First-principles data

amorphous indium-zinc oxide (2:1 In:Zn), In atom (bonded to 6 O; 3.70 Å from the defect) at an O vacancy (charge 0; the missing O was bonded to 2 In and 2 Zn; nearest metals In at 1.7 Å, Zn at 2.2 Å, In at 2.4 Å, Zn at 2.6 Å and Zn at 3.3 Å) / HSE06 on r2SCAN geometries (remark: such values missed their lab check, which had only other elements; a learned potential made the glass) / QCC C_Q for In-115 -214 MHz
Si(100)-(2×1):H with one H per dimer atom, reaction [C4H9O3P]H* + HfCl4 → [C4H9O3P]HfCl3* + HCl at a full inhibitor layer of butylphosphonic acid (bound by BuPO3H2 + H* → PC4H10O3* + H2; 5.1 per nm²), 1.18 nm² supercell, gas pressure 10 Pa / transition-state theory on HSE06-D3(BJ)//r2SCAN+rVV10 (remark: not checked against measurements; from a constrained structure, not a true saddle; the products lie above the transition state; with estimated vibrations) / activation energy for reaction out of the adsorbed state from the Arrhenius equation at 250 °C 2.02 eV / log k (base 10, k in s⁻¹) for the surface reaction from the adsorbed state at 250 °C -7.2 / log10 of the reaction probability at 250 °C -20.5
thermal ALD of Ni2Si on Ni-terminated δ-Ni2Si(100) (axes b < a < c) from Ni(EtCp)2, then SiCl4, then H2, doses: 10 Pa for 2 s then 100 Pa for 10 s then 100 Pa for 10 s, with 5 s purges / a mean-field microkinetic model on rev-vdW-DF2 (worse than guessing on published processes) (remark: this model missed its lab check; growth from the precursor alone may be false; the model has no sink for the precursor's carbon, so any that stays limits growth; no sign that the precursor is stable; rests on which adsorbates are assumed to crowd each other; the precursor may go on decomposing, so the real window may end far lower; the film may be impure) / atomic layer deposition window, upper temperature (scanned 50–400 °C) 150 °C
beta-Ga2O3, O lattice site with three nearest neighbors, two of them tetrahedral Ga / r2SCAN / on-site spring constant k_min of oxygen in the most compliant direction 5.3 eV/Å² / O self-force constant in the principal direction of intermediate stiffness 22.5 eV/Å² / O self-force constant along the stiffest principal axis 25.8 eV/Å²